Simulation summary

Task: estimate the r2SCAN-D4//ωB97X-D3(BJ) result for gaseous Cr(CO)4(N2) (name: tetracarbonyl(dinitrogen)chromium).
Answer: IP_vert 8.29 eV